Relaxed structures from a DFT study of atomic H adsorbed on Ru(0001) precovered with 3.9 C2H5 per nm²

They can include metastable forms and reference structures, such as a clean host or a free molecule. Learned potentials proposed many of the starting structures, and made any amorphous part.

A slab (C8H20Ru64), relaxed in rev-vdW-DF2 with the first 32 atoms held:
92
Lattice="10.8425 0 0 -5.4212 9.3898 0 0 0 25" pbc="T T F"
Ru 0 1.565 6
Ru 2.711 1.565 6
Ru 5.421 1.565 6
Ru 8.132 1.565 6
Ru -1.355 3.912 6
Ru 1.355 3.912 6
Ru 4.066 3.912 6
Ru 6.777 3.912 6
Ru -2.711 6.26 6
Ru 0 6.26 6
Ru 2.711 6.26 6
Ru 5.421 6.26 6
Ru -4.066 8.607 6
Ru -1.355 8.607 6
Ru 1.355 8.607 6
Ru 4.066 8.607 6
Ru 1.355 0.783 8.138
Ru 4.066 0.783 8.138
Ru 6.777 0.783 8.138
Ru 9.487 0.783 8.138
Ru 0 3.13 8.138
Ru 2.711 3.13 8.138
Ru 5.421 3.13 8.138
Ru 8.132 3.13 8.138
Ru -1.355 5.477 8.138
Ru 1.355 5.477 8.138
Ru 4.066 5.477 8.138
Ru 6.777 5.477 8.138
Ru -2.711 7.825 8.138
Ru 0 7.825 8.138
Ru 2.711 7.825 8.138
Ru 5.421 7.825 8.138
Ru 6.789 3.911 10.238
Ru 2.721 6.252 10.243
Ru -1.349 8.603 10.245
Ru 5.445 1.548 10.276
Ru 0.02 1.559 10.25
Ru 2.714 1.567 10.265
Ru 8.129 1.565 10.267
Ru -1.353 3.914 10.272
Ru 1.381 3.901 10.286
Ru 4.064 3.912 10.274
Ru -2.683 6.246 10.286
Ru -0.001 6.253 10.269
Ru 5.42 6.259 10.279
Ru -4.061 8.613 10.266
Ru 1.361 8.608 10.272
Ru 4.086 8.594 10.29
Ru 4.115 0.791 12.298
Ru 6.769 0.775 12.329
Ru 9.48 0.787 12.327
Ru 0.009 3.127 12.339
Ru 2.722 3.087 12.329
Ru 5.421 3.115 12.336
Ru -1.344 5.472 12.332
Ru 1.362 5.472 12.339
Ru 6.794 5.469 12.333
Ru -2.702 7.833 12.342
Ru 2.709 7.821 12.334
Ru 5.437 7.814 12.333
Ru 1.429 0.722 12.394
Ru 8.219 3.087 12.364
Ru 4.148 5.411 12.368
Ru 0.081 7.783 12.374
C 9.369 2.407 14.081
C 5.293 4.716 14.088
C 1.261 7.094 14.079
H 9.526 1.268 14.226
H 5.511 3.584 14.225
H 1.438 5.959 14.238
H 2.331 7.515 14.236
H -2.693 8.205 14.226
C -3.454 9.087 14.244
H -0.404 2.813 14.251
H 6.338 5.17 14.265
H 5.514 7.926 14.544
H 2.571 0.44 14.794
C -4.626 8.6 15.097
H 7.582 2.394 15.339
C 8.589 2.838 15.339
H 3.515 4.534 15.334
C 4.473 5.073 15.343
C 0.493 7.534 15.34
H 8.478 3.932 15.367
H 4.254 6.15 15.384
H -0.504 7.072 15.363
H 0.36 8.626 15.351
H 0.185 0.053 15.453
H -4.287 8.016 15.974
H 9.108 2.52 16.261
H 5.016 4.799 16.266
H 1.033 7.239 16.258

A slab (C8H20Ru64), relaxed in rev-vdW-DF2 with the first 32 atoms held:
92
Lattice="10.8425 0 0 -5.4212 9.3898 0 0 0 25" pbc="T T F"
Ru 0 1.565 6
Ru 2.711 1.565 6
Ru 5.421 1.565 6
Ru 8.132 1.565 6
Ru -1.355 3.912 6
Ru 1.355 3.912 6
Ru 4.066 3.912 6
Ru 6.777 3.912 6
Ru -2.711 6.26 6
Ru 0 6.26 6
Ru 2.711 6.26 6
Ru 5.421 6.26 6
Ru -4.066 8.607 6
Ru -1.355 8.607 6
Ru 1.355 8.607 6
Ru 4.066 8.607 6
Ru 1.355 0.783 8.138
Ru 4.066 0.783 8.138
Ru 6.777 0.783 8.138
Ru 9.487 0.783 8.138
Ru 0 3.13 8.138
Ru 2.711 3.13 8.138
Ru 5.421 3.13 8.138
Ru 8.132 3.13 8.138
Ru -1.355 5.477 8.138
Ru 1.355 5.477 8.138
Ru 4.066 5.477 8.138
Ru 6.777 5.477 8.138
Ru -2.711 7.825 8.138
Ru 0 7.825 8.138
Ru 2.711 7.825 8.138
Ru 5.421 7.825 8.138
Ru 5.427 1.559 10.238
Ru 6.772 3.894 10.245
Ru 0.014 6.251 10.239
Ru -4.065 8.607 10.246
Ru 2.726 1.543 10.279
Ru 0.027 1.565 10.28
Ru 8.13 1.563 10.279
Ru -1.333 3.896 10.284
Ru 1.352 3.914 10.273
Ru 4.092 3.897 10.259
Ru -2.708 6.261 10.268
Ru 2.708 6.252 10.275
Ru 5.439 6.268 10.282
Ru -1.35 8.612 10.274
Ru 1.367 8.609 10.278
Ru 4.089 8.591 10.263
Ru 1.39 0.758 12.328
Ru 4.104 0.809 12.325
Ru 9.513 0.78 12.338
Ru 0.015 3.096 12.331
Ru 2.71 3.117 12.341
Ru -1.323 5.478 12.325
Ru 4.063 5.491 12.328
Ru 6.765 5.464 12.343
Ru -0.018 7.824 12.33
Ru 2.738 7.837 12.33
Ru 5.483 7.828 12.32
Ru 6.848 0.731 12.384
Ru 5.489 3.118 12.382
Ru 8.139 3.135 12.35
Ru 1.42 5.406 12.36
Ru -2.644 7.798 12.376
C 8.037 0.014 14.073
C 6.62 3.875 14.084
C 2.55 4.761 14.086
C -1.444 7.12 14.071
H 9.1 0.449 14.233
H 2.774 3.639 14.248
H 6.866 5.01 14.205
H 3.592 5.24 14.231
H -1.285 5.98 14.227
H -0.36 7.513 14.221
H 2.836 8.258 14.181
H 7.664 3.404 14.257
C 1.764 5.174 15.346
C -2.178 7.582 15.345
C 7.327 0.334 15.4
H 5.432 2.561 15.389
C 5.83 3.584 15.377
H 0.792 4.659 15.374
H 1.575 6.258 15.353
H -3.202 7.184 15.371
H -2.251 8.679 15.367
H 0.862 9.378 15.388
H 4.977 4.273 15.453
H 7.324 1.416 15.575
H 6.458 3.73 16.274
H 2.318 4.915 16.266
H -1.648 7.247 16.255
H 2.423 9.248 16.253

A slab (C8H20Ru64), relaxed in rev-vdW-DF2 with the first 32 atoms held:
92
Lattice="10.8425 0 0 -5.4212 9.3898 0 0 0 25" pbc="T T F"
Ru 0 1.565 6
Ru 2.711 1.565 6
Ru 5.421 1.565 6
Ru 8.132 1.565 6
Ru -1.355 3.912 6
Ru 1.355 3.912 6
Ru 4.066 3.912 6
Ru 6.777 3.912 6
Ru -2.711 6.26 6
Ru 0 6.26 6
Ru 2.711 6.26 6
Ru 5.421 6.26 6
Ru -4.066 8.607 6
Ru -1.355 8.607 6
Ru 1.355 8.607 6
Ru 4.066 8.607 6
Ru 1.355 0.783 8.138
Ru 4.066 0.783 8.138
Ru 6.777 0.783 8.138
Ru 9.487 0.783 8.138
Ru 0 3.13 8.138
Ru 2.711 3.13 8.138
Ru 5.421 3.13 8.138
Ru 8.132 3.13 8.138
Ru -1.355 5.477 8.138
Ru 1.355 5.477 8.138
Ru 4.066 5.477 8.138
Ru 6.777 5.477 8.138
Ru -2.711 7.825 8.138
Ru 0 7.825 8.138
Ru 2.711 7.825 8.138
Ru 5.421 7.825 8.138
Ru 0.003 1.565 10.254
Ru 2.713 1.556 10.264
Ru 5.421 1.582 10.277
Ru 8.141 1.567 10.264
Ru -1.339 3.899 10.273
Ru 1.341 3.905 10.276
Ru 4.086 3.905 10.274
Ru 6.778 3.91 10.254
Ru -2.711 6.277 10.276
Ru 0.009 6.262 10.264
Ru 2.714 6.26 10.254
Ru 5.424 6.251 10.264
Ru -4.046 8.6 10.274
Ru -1.354 8.605 10.254
Ru 1.371 8.594 10.273
Ru 4.051 8.599 10.277
Ru 4.052 0.741 12.303
Ru 1.339 0.821 12.315
Ru 6.77 0.755 12.349
Ru 9.516 0.815 12.303
Ru 2.731 3.149 12.349
Ru 8.09 3.124 12.315
Ru 6.762 5.436 12.303
Ru -1.361 5.451 12.349
Ru 1.384 5.51 12.303
Ru 4.05 5.517 12.315
Ru -0.042 7.819 12.315
Ru 5.441 7.843 12.349
Ru 5.343 3.147 12.404
Ru -0.054 3.188 12.404
Ru -2.789 7.841 12.404
Ru 2.657 7.883 12.404
H 7.049 0.557 14.251
H 3.041 3.004 14.25
C 4.201 3.117 14.255
C -0.61 4.187 14.255
H -1.083 5.252 14.251
H 5.752 7.7 14.25
C -3.931 7.814 14.255
C 2.105 8.884 14.255
H 1.451 0.584 14.702
H 8.334 3.148 14.688
H 4.161 5.275 14.707
H 0.212 7.842 14.696
H 4.487 2.171 14.752
H 0.351 4.403 14.758
H -3.644 6.869 14.754
H 3.066 9.104 14.756
C -1.516 3.343 15.156
C 4.487 4.315 15.166
C 1.204 8.038 15.16
C -3.646 9.014 15.163
H -1.063 2.362 15.363
H 5.565 4.407 15.368
H 1.661 7.057 15.363
H -2.568 9.107 15.367
H -1.721 3.846 16.12
H 3.954 4.232 16.132
H 1.004 8.54 16.125
H -4.181 8.935 16.129

A slab (C8H20Ru64), relaxed in rev-vdW-DF2 with the first 32 atoms held:
92
Lattice="10.8425 0 0 -5.4212 9.3898 0 0 0 25" pbc="T T F"
Ru 0 1.565 6
Ru 2.711 1.565 6
Ru 5.421 1.565 6
Ru 8.132 1.565 6
Ru -1.355 3.912 6
Ru 1.355 3.912 6
Ru 4.066 3.912 6
Ru 6.777 3.912 6
Ru -2.711 6.26 6
Ru 0 6.26 6
Ru 2.711 6.26 6
Ru 5.421 6.26 6
Ru -4.066 8.607 6
Ru -1.355 8.607 6
Ru 1.355 8.607 6
Ru 4.066 8.607 6
Ru 1.355 0.783 8.138
Ru 4.066 0.783 8.138
Ru 6.777 0.783 8.138
Ru 9.487 0.783 8.138
Ru 0 3.13 8.138
Ru 2.711 3.13 8.138
Ru 5.421 3.13 8.138
Ru 8.132 3.13 8.138
Ru -1.355 5.477 8.138
Ru 1.355 5.477 8.138
Ru 4.066 5.477 8.138
Ru 6.777 5.477 8.138
Ru -2.711 7.825 8.138
Ru 0 7.825 8.138
Ru 2.711 7.825 8.138
Ru 5.421 7.825 8.138
Ru 6.774 3.901 10.244
Ru 0.01 6.253 10.237
Ru -4.064 8.611 10.243
Ru 2.724 1.545 10.278
Ru 0.022 1.572 10.275
Ru 5.422 1.566 10.271
Ru 8.144 1.567 10.276
Ru -1.335 3.898 10.283
Ru 1.35 3.915 10.275
Ru 4.09 3.896 10.255
Ru -2.712 6.263 10.271
Ru 2.7 6.26 10.253
Ru 5.436 6.266 10.281
Ru -1.357 8.611 10.271
Ru 1.381 8.587 10.281
Ru 4.066 8.594 10.273
Ru 1.378 0.767 12.322
Ru 4.074 0.807 12.327
Ru 6.756 0.774 12.312
Ru 0.011 3.101 12.332
Ru 2.71 3.124 12.339
Ru 8.135 3.133 12.344
Ru -1.33 5.481 12.327
Ru 4.052 5.511 12.324
Ru 6.765 5.462 12.348
Ru -0.008 7.827 12.323
Ru 5.484 7.826 12.309
Ru 9.521 0.746 12.355
Ru 5.475 3.137 12.383
Ru 1.423 5.427 12.359
Ru -2.64 7.799 12.38
Ru 2.765 7.896 12.392
C 6.642 3.842 14.082
C 2.567 4.78 14.075
C -1.444 7.115 14.069
H 7.705 3.396 14.233
H 2.785 3.655 14.238
H 6.855 4.982 14.214
H 3.62 5.247 14.218
H -1.28 5.974 14.221
H -0.362 7.512 14.213
C 3.214 8.955 14.247
H 9.43 0.411 14.266
H 6.768 0.765 14.48
H 3.764 8.176 14.806
C 7.449 0.085 15.056
C 1.796 5.197 15.343
C -2.173 7.568 15.349
H 5.655 2.429 15.441
C 5.91 3.495 15.394
H 0.821 4.69 15.379
H 1.619 6.282 15.35
H -3.197 7.167 15.376
H 1.391 8.65 15.407
H -2.247 8.665 15.378
H 4.972 4.064 15.467
H 7.771 0.682 15.93
H 6.527 3.747 16.276
H 2.356 4.933 16.259
H -1.64 7.226 16.255
